Simulation summary

* tetragonal Fe8MnZn3O16 (space group No. 115), 300 K: r2SCAN+U phonon frequency at which cumulative κ_lat reaches 50% of the total 64 cm^-1, phonon frequency at which cumulative κ_lat reaches 90% of the total 121 cm^-1
* BiCrO3 (space group Pnma), at 300 K: r2SCAN+U phonon frequency at which cumulative κ_lat reaches 50% of the total 83 cm^-1, phonon frequency at which cumulative κ_lat reaches 90% of the total 350 cm^-1
* pyrochlore Sn2Yb2O7, 300 K: r²SCAN phonon frequency at which cumulative κ_lat reaches 50% of the total 48 cm^-1, phonon frequency at which cumulative κ_lat reaches 90% of the total 190 cm^-1
* defect chalcopyrite Ga2MnS4, 300 K: r²SCAN phonon frequency at which cumulative κ_lat reaches 50% of the total 49 cm^-1, phonon frequency at which cumulative κ_lat reaches 90% of the total 83 cm^-1
* Li4OsH6 (space group R-3c), at 300 K: r²SCAN phonon frequency at which cumulative κ_lat reaches 50% of the total 61 cm^-1, phonon frequency at which cumulative κ_lat reaches 90% of the total 169 cm^-1
* KYSiS4 (space group P21), at 300 K: r²SCAN phonon frequency at which cumulative κ_lat reaches 50% of the total 39 cm^-1, phonon frequency at which cumulative κ_lat reaches 90% of the total 155 cm^-1
* orthorhombic W2O11P2 (space group No. 62), 300 K: r²SCAN phonon frequency at which cumulative κ_lat reaches 50% of the total 59 cm^-1, phonon frequency at which cumulative κ_lat reaches 90% of the total 244 cm^-1
* tetragonal Ga2Te3 (space group No. 109), 600 K: r2SCAN+rVV10 phonon frequency at which cumulative κ_lat reaches 50% of the total 20 cm^-1, phonon frequency at which cumulative κ_lat reaches 90% of the total 102 cm^-1
* FrY3F10 (space group Fm-3m), at 300 K: r²SCAN phonon frequency at which cumulative κ_lat reaches 50% of the total 49 cm^-1, phonon frequency at which cumulative κ_lat reaches 90% of the total 167 cm^-1
* SrVSi2O6 (space group C2/c), at 600 K: r2SCAN+U phonon frequency at which cumulative κ_lat reaches 50% of the total 88 cm^-1, phonon frequency at which cumulative κ_lat reaches 90% of the total 432 cm^-1
* tetragonal BiMgCa2N (space group No. 123), 300 K: r²SCAN phonon frequency at which cumulative κ_lat reaches 50% of the total 57 cm^-1, phonon frequency at which cumulative κ_lat reaches 90% of the total 254 cm^-1
* tetragonal Al2ZnS4 (space group No. 82), 300 K: r²SCAN phonon frequency at which cumulative κ_lat reaches 50% of the total 52 cm^-1, phonon frequency at which cumulative κ_lat reaches 90% of the total 90 cm^-1
* monoclinic BaMn3P4O14 (space group No. 14), 600 K: r2SCAN+U phonon frequency at which cumulative κ_lat reaches 50% of the total 51 cm^-1, phonon frequency at which cumulative κ_lat reaches 90% of the total 196 cm^-1
* calcium ferrite (Fe2CaO4), 300 K: r2SCAN+U phonon frequency at which cumulative κ_lat reaches 50% of the total 97 cm^-1, phonon frequency at which cumulative κ_lat reaches 90% of the total 240 cm^-1
* orthorhombic TaAlSr4O8 (space group No. 65), 600 K: r²SCAN phonon frequency at which cumulative κ_lat reaches 50% of the total 68 cm^-1, phonon frequency at which cumulative κ_lat reaches 90% of the total 376 cm^-1
* orthorhombic SnAlCuS4 (space group No. 74), 600 K: r²SCAN phonon frequency at which cumulative κ_lat reaches 50% of the total 45 cm^-1, phonon frequency at which cumulative κ_lat reaches 90% of the total 137 cm^-1
* triclinic CuBaP2O7 (space group No. 2), 300 K: r²SCAN phonon frequency at which cumulative κ_lat reaches 50% of the total 52 cm^-1, phonon frequency at which cumulative κ_lat reaches 90% of the total 215 cm^-1
* La3Gd5O12 (space group I212121), at 600 K: r²SCAN phonon frequency at which cumulative κ_lat reaches 50% of the total 43 cm^-1, phonon frequency at which cumulative κ_lat reaches 90% of the total 101 cm^-1
* rhombohedral Zr3O (space group No. 155), 300 K: r²SCAN phonon frequency at which cumulative κ_lat reaches 50% of the total 80 cm^-1, phonon frequency at which cumulative κ_lat reaches 90% of the total 143 cm^-1
* hexagonal AlYCO (space group No. 186), 600 K: r²SCAN phonon frequency at which cumulative κ_lat reaches 50% of the total 97 cm^-1, phonon frequency at which cumulative κ_lat reaches 90% of the total 256 cm^-1
* CoAl2Cr3S8 (space group R3m), at 600 K: r²SCAN phonon frequency at which cumulative κ_lat reaches 50% of the total 61 cm^-1, phonon frequency at which cumulative κ_lat reaches 90% of the total 143 cm^-1
* monoclinic MoYN3 (space group No. 15), 300 K: r²SCAN phonon frequency at which cumulative κ_lat reaches 50% of the total 60 cm^-1, phonon frequency at which cumulative κ_lat reaches 90% of the total 168 cm^-1
* tetragonal Pd21Mn11 (space group No. 123), 600 K: r²SCAN phonon frequency at which cumulative κ_lat reaches 50% of the total 56 cm^-1, phonon frequency at which cumulative κ_lat reaches 90% of the total 134 cm^-1
* wurtzite AlP, 600 K: r²SCAN phonon frequency at which cumulative κ_lat reaches 50% of the total 108 cm^-1, phonon frequency at which cumulative κ_lat reaches 90% of the total 207 cm^-1